Crystal & Symmetry & Method & Remark & K/G & Longitudinal speed of sound [km s⁻¹] & vt [km s⁻¹] & Mean acoustic wave velocity [km s⁻¹] & Characteristic Debye temperature Θ [K] & Minimum lattice contribution to the thermal conductivity [W/mK] \\
\hline
La2YTaO7 & Cmcm & r²SCAN & - & 1.98 & 6.09 & 3.34 & 3.73 & 454 & 1.2 \\
tetragonal Zr₅PdZn₄ & P4/mmm & r²SCAN & metallic, and in good metals electrons carry most of the heat & 2.91 & 4.83 & 2.34 & 2.63 & 297 & 0.76 \\
MnPtIrO6 & P-31c & r2SCAN+U & metallic, and in good metals electrons carry most of the heat & 1.87 & 4.51 & 2.52 & 2.80 & 375 & 1.1 \\
rhombohedral BiMgF₆ & R-3 & r²SCAN & - & 0.94 & 3.25 & 2.16 & 2.36 & 290 & 0.72 \\